DFT results

Task: estimate the LDA result for tetragonal Zn2NiSc3 (P4/mmm, no. 123).
Answer: density of states within about 0.2 eV of the Fermi level 0.759 states/eV per atom

Q: What does PET-OMat-S (machine-learned potential) give for InGa2Se4 (P-42m) (+2.4% biaxial strain in the (100) plane)?
A: The energy relative to the unstrained cell is 1.510 meV/atom and the mean in-plane stress, positive in tension is 0.316 GPa.

Task: estimate the r2SCAN result for half-Heusler PbNiTi.
Answer: energy of formation -0.31 eV per atom

Q: What does LDA give for cubic Zn4CoY (F-43m, no. 216) (at p = 10 GPa)?
A: The computed smallest direct gap is 0.787 eV.